Simulation summary

According to DFT (r2SCAN), ZrTi3Co2Ni2Ge4 [Pm] (at 1.5 GPa) has a density of states within about 0.4 eV of the Fermi level of 0.684 states/eV per atom.